Formula; Symmetry; Case; Method; Remark; Result
MnSn5Se6; C2/m; (10-1) surface, ending in Se over MnSn5Se4, from the bulk band edges; r2SCAN+rVV10; -; ionization potential 4.12 eV
Ba2HoInSe5; No. 36; (100)-oriented surface, top layer half a layer of Ba2HoInSe5, then Ba2HoInSe5, from the bulk band edges; r2SCAN+rVV10; 4f levels left out; EA 3.43 eV